Simulation summary

## AgAuF4 [No. 140], p-type carriers
r2SCAN + spin-orbit coupling results
remark: The undoped crystal's own electrons and holes change the coefficient by 10 μV/K or more up to 10¹⁹ per cm³ at 900 K, and the second set's often at heavier doping and lower temperature too. Those values hang on the gap, and on giving electrons and holes the same relaxation time. r2SCAN usually makes a gap too narrow. HSE06 gives these bands a gap of 2.66 eV; The holes are so heavy that they may hop rather than move in bands, which the calculation assumes
maximum PF/τ at 300 K: 12 ×10¹⁰ W/(m K² s)
maximum PF/τ at 600 K: 14 ×10¹⁰ W/(m K² s)
maximum PF/τ at 900 K: 14 ×10¹⁰ W/(m K² s)

## LiBeN [No. 14], n-type carriers
HSE06 + spin-orbit coupling results
maximum PF/τ at 300 K: 3.4 ×10¹⁰ W/(m K² s)
maximum PF/τ at 600 K: 9.5 ×10¹⁰ W/(m K² s)
maximum PF/τ at 900 K: 18 ×10¹⁰ W/(m K² s)

## Ca4Bi2O [No. 139], p-type carriers
HSE06 + spin-orbit coupling results
maximum PF/τ at 300 K: 4.1 ×10¹⁰ W/(m K² s)
maximum PF/τ at 600 K: 11 ×10¹⁰ W/(m K² s)
maximum PF/τ at 900 K: 19 ×10¹⁰ W/(m K² s)

## Bi2Se2S [No. 160], n-type carriers
HSE06 + spin-orbit coupling results
maximum PF/τ at 300 K: 2.1 ×10¹⁰ W/(m K² s)
maximum PF/τ at 600 K: 6.6 ×10¹⁰ W/(m K² s)
maximum PF/τ at 900 K: 12 ×10¹⁰ W/(m K² s)

## CaLaCuSe2S [No. 63], p-type carriers
HSE06 + spin-orbit coupling results
peak thermoelectric power factor per relaxation time at 300 K for a thermopower magnitude of 100 μV/K or more: 6.0 ×10¹⁰ W/(m K² s)

## zinc-blende ZnO, n-type carriers
r2SCAN + spin-orbit coupling results
maximum PF/τ at 300 K: 1.7 ×10¹⁰ W/(m K² s)
maximum PF/τ at 600 K: 4.7 ×10¹⁰ W/(m K² s)
maximum PF/τ at 900 K: 8.6 ×10¹⁰ W/(m K² s)

## SrHfV2O8 [No. 12], n-type carriers
HSE06 + spin-orbit coupling results
maximum PF/τ at 300 K: 5.8 ×10¹⁰ W/(m K² s)
maximum PF/τ at 600 K: 13 ×10¹⁰ W/(m K² s)
maximum PF/τ at 900 K: 18 ×10¹⁰ W/(m K² s)

## AgNbS3 [Cmcm], electrons
r2SCAN + spin-orbit coupling results
remark: The undoped crystal's own electrons and holes change the coefficient by 10 μV/K or more up to 10²⁰ per cm³ at 300 K, up to 10²⁰ at 600 K and up to 10²⁰ at 900 K, and the second set's often at heavier doping and lower temperature too. Those values, of which some even have their sign reversed, hang on the overlap, and on giving electrons and holes the same relaxation time. r2SCAN can close a real gap. HSE06 gives these bands a gap of 0.29 eV
maximum PF/τ at 300 K: 3.2 ×10¹⁰ W/(m K² s)
maximum PF/τ at 600 K: 11 ×10¹⁰ W/(m K² s)
maximum PF/τ at 900 K: 20 ×10¹⁰ W/(m K² s)

## Na3AgS2 [No. 72], p-type carriers
r2SCAN + spin-orbit coupling results
maximum PF/τ at 300 K: 13 ×10¹⁰ W/(m K² s)
maximum PF/τ at 600 K: 21 ×10¹⁰ W/(m K² s)
maximum PF/τ at 900 K: 25 ×10¹⁰ W/(m K² s)

## Na3BiO(OH)4·2H2O [No. 2], n-type carriers
HSE06 + spin-orbit coupling results
maximum PF/τ at 300 K: 6.1 ×10¹⁰ W/(m K² s)
maximum PF/τ at 600 K: 7.6 ×10¹⁰ W/(m K² s)
maximum PF/τ at 900 K: 7.1 ×10¹⁰ W/(m K² s)

## SrLa2F8 [No. 8], n-type carriers
r2SCAN + spin-orbit coupling results
remark: The electrons are so heavy that they may hop rather than move in bands, which the calculation assumes
maximum PF/τ at 300 K: 1.5 ×10¹⁰ W/(m K² s)
maximum PF/τ at 600 K: 1.3 ×10¹⁰ W/(m K² s)
maximum PF/τ at 900 K: 1.1 ×10¹⁰ W/(m K² s)

## PtSeS [No. 156], n-type carriers
r2SCAN + spin-orbit coupling results
remark: The undoped crystal's own electrons and holes change the coefficient by 10 μV/K or more up to 10¹⁸ per cm³ at 300 K, up to 10¹⁹ at 600 K and up to 10²⁰ at 900 K, and the second set's often at heavier doping and lower temperature too. Those values hang on the gap, and on giving electrons and holes the same relaxation time. r2SCAN usually makes a gap too narrow. HSE06 gives these bands a gap of 0.58 eV
maximum PF/τ at 300 K: 46 ×10¹⁰ W/(m K² s)
maximum PF/τ at 600 K: 120 ×10¹⁰ W/(m K² s)
maximum PF/τ at 900 K: 180 ×10¹⁰ W/(m K² s)

## Ca7H12Cl2 [No. 174], p-type carriers
HSE06 + spin-orbit coupling results
maximum PF/τ at 300 K: 14 ×10¹⁰ W/(m K² s)
maximum PF/τ at 600 K: 25 ×10¹⁰ W/(m K² s)
maximum PF/τ at 900 K: 33 ×10¹⁰ W/(m K² s)

## Sc2O2Se [No. 194], p-type carriers
r2SCAN + spin-orbit coupling results
peak thermoelectric power factor per relaxation time at 600 K for a thermopower magnitude of 100 μV/K or more: 14 ×10¹⁰ W/(m K² s)

## BC8 Si, n-type carriers
HSE06 + spin-orbit coupling results
maximum PF/τ at 300 K: 33 ×10¹⁰ W/(m K² s)
maximum PF/τ at 600 K: 71 ×10¹⁰ W/(m K² s)
maximum PF/τ at 900 K: 100 ×10¹⁰ W/(m K² s)

## Sn2(PO4)Cl [No. 40], p-type carriers
HSE06 + spin-orbit coupling results
maximum PF/τ at 300 K: 9.3 ×10¹⁰ W/(m K² s)
maximum PF/τ at 600 K: 26 ×10¹⁰ W/(m K² s)
maximum PF/τ at 900 K: 41 ×10¹⁰ W/(m K² s)

## In2(C2O4)(SeO3)2·4H2O [No. 2], n-type carriers
HSE06 + spin-orbit coupling results
remark: The electrons are so heavy that they may hop rather than move in bands, which the calculation assumes
maximum PF/τ at 300 K: 5.4 ×10¹⁰ W/(m K² s)
maximum PF/τ at 600 K: 5.5 ×10¹⁰ W/(m K² s)
maximum PF/τ at 900 K: 4.5 ×10¹⁰ W/(m K² s)

## KCuHfS3 [No. 63], p-type carriers
r2SCAN + spin-orbit coupling results
remark: The undoped crystal's own electrons and holes change the coefficient by 10 μV/K or more up to 10¹⁸ per cm³ at 900 K, and the second set's often at heavier doping and lower temperature too. Those values hang on the gap, and on giving electrons and holes the same relaxation time. r2SCAN usually makes a gap too narrow. HSE06 gives these bands a gap of 1.64 eV
maximum PF/τ at 300 K: 8.4 ×10¹⁰ W/(m K² s)
maximum PF/τ at 600 K: 16 ×10¹⁰ W/(m K² s)
maximum PF/τ at 900 K: 23 ×10¹⁰ W/(m K² s)

## Ti3SnO8 [Immm], electrons
r2SCAN + spin-orbit coupling results
maximum PF/τ at 300 K: 12 ×10¹⁰ W/(m K² s)
maximum PF/τ at 600 K: 34 ×10¹⁰ W/(m K² s)
maximum PF/τ at 900 K: 52 ×10¹⁰ W/(m K² s)

## Zn2AlAsO6 [No. 15], p-type carriers
r2SCAN + spin-orbit coupling results
maximum PF/τ at 300 K: 27 ×10¹⁰ W/(m K² s)
maximum PF/τ at 600 K: 32 ×10¹⁰ W/(m K² s)
maximum PF/τ at 900 K: 32 ×10¹⁰ W/(m K² s)

## Y2(SO4)3 [No. 167], p-type carriers
HSE06 + spin-orbit coupling results
remark: The holes are so heavy that they may hop rather than move in bands, which the calculation assumes
maximum PF/τ at 300 K: 6.3 ×10¹⁰ W/(m K² s)
maximum PF/τ at 600 K: 7.5 ×10¹⁰ W/(m K² s)
maximum PF/τ at 900 K: 7.5 ×10¹⁰ W/(m K² s)

## BaAl2As2 [No. 14], p-type carriers
r2SCAN + spin-orbit coupling results
remark: The undoped crystal's own electrons and holes change the coefficient by 10 μV/K or more up to 10¹⁸ per cm³ at 900 K, and the second set's often at heavier doping and lower temperature too. Those values hang on the gap, and on giving electrons and holes the same relaxation time. r2SCAN usually makes a gap too narrow. HSE06 gives these bands a gap of 1.51 eV
maximum PF/τ at 300 K: 9.8 ×10¹⁰ W/(m K² s)
maximum PF/τ at 600 K: 18 ×10¹⁰ W/(m K² s)
maximum PF/τ at 900 K: 24 ×10¹⁰ W/(m K² s)

## AgTaWO6 [No. 146], p-type carriers
HSE06 + spin-orbit coupling results
maximum PF/τ at 300 K: 29 ×10¹⁰ W/(m K² s)
maximum PF/τ at 600 K: 33 ×10¹⁰ W/(m K² s)
maximum PF/τ at 900 K: 31 ×10¹⁰ W/(m K² s)

## Ba3Sc2TeO9 [No. 186], p-type carriers
HSE06 + spin-orbit coupling results
maximum PF/τ at 300 K: 11 ×10¹⁰ W/(m K² s)
maximum PF/τ at 600 K: 26 ×10¹⁰ W/(m K² s)
maximum PF/τ at 900 K: 34 ×10¹⁰ W/(m K² s)